DFT results

Mo1 W1 in Amm2 by r²SCAN → lattice parameter a 4.472 angstrom, lattice parameter b 3.165 angstrom, lattice parameter c 13.43 angstrom, ρ 14.67 g/cc, average distance from each atom to its closest neighbor 2.738 angstrom, mean Mo–neighbor distance (8 nearest neighbors) 2.740 angstrom
As4 Ga5 Sb1 in Cm by GGA-PBEsol → lattice parameter a 13.47 angstrom, lattice parameter b 4.073 angstrom, lattice parameter c 9.954 angstrom, ρ 5.383 g/cc, average distance from each atom to its closest neighbor 2.466 angstrom, lattice parameter β (conventional cell) 119.6 deg
C1 Hf2 N3 V2(010) surface in C2/m, film thickness 4.6 Å by GGA-PBEsol → surface energy σ 2.9 J m⁻²
S1 Te1 Ti1 in P3m1, 2D form, 2-layer stack by PBE+D3(BJ) → cleavage energy E_cl 0.6 J m⁻²
Cu2 Ti1 Zr1 in Cm, Co_Cu center (site 1 of 3), on 1 of 12 sublattice sites by r²SCAN (remark: doubtful: it includes the strain energy of another functional's geometry) → ΔE_sub -0.3 eV
CuPt-ordered InGaSb2 by LDA → mean atomic volume 31 Å³/atom
Ge2SiC in P3m1, neutral C interstitial, 36-atom cell, from the pure elements by PET-OMat-S (machine-learned potential) → E_f 2.3 eV
ferroelectric LiTaO3 in R3c, (11-20) surface, 7.7 Å film by GGA-PBEsol → ionization potential (IP) 7.0 eV